Calculated properties

At the r²SCAN + T-matrix level, B(Hf) in baddeleyite-type hafnium(IV) oxide (charge -1, B relaxed off the site, like an interstitial beside a vacancy) (remark: not checked against measurements; the defect's scattering is probably a little low; a charged defect's resonance can depend on the cell's size; the host's anharmonic force constants fit less well than usual) shows a lowest resonant phonon-scattering frequency (sharp or broad, from the scattering phase shifts) of 4.4 THz.
At the HSE06 (partly with r²SCAN force constants) + T-matrix level, O(i) in w-aluminium nitride (charge -2) (remark: not checked against measurements; the defect's scattering is probably a little low; a charged defect's resonance can depend on the cell's size) shows a lowest resonant phonon-scattering frequency (sharp or broad, from the scattering phase shifts) of 4.9 THz.